Simulation summary

breakdown of CCHCHCC already adsorbed on ruthenium (10-11) into CCHCHC* and adsorbed C; harmonic transition-state theory on optB88-vdW//rev-vdW-DF2 (remark: the same calculation in rev-vdW-DF2 missed its lab check on barriers); log10 of the forward rate constant in s⁻¹ (200 °C) 3.5; log10 of the forward rate constant in s⁻¹ (300 °C) 5.1; log10 of the forward rate constant in s⁻¹ (400 °C) 6.3; log10 of the backward rate constant in s⁻¹ (300 °C, per site at unit coverages) -3.3
surface reaction H₂O(ads) + F(ads) → HF(ads) + OH(ads) on Mo(110); harmonic transition-state theory on optB88-vdW//rev-vdW-DF2 (remark: the same calculation in rev-vdW-DF2 missed its lab check on barriers); log10 of the forward rate constant in s⁻¹ (200 °C, per site at unit coverages) 7.8; log10 of the forward rate constant in s⁻¹ (300 °C, per site at unit coverages) 8.7; log10 of the forward rate constant in s⁻¹ (400 °C, per site at unit coverages) 9.3; log10 of the backward rate constant in s⁻¹ (300 °C, per site at unit coverages) 10.6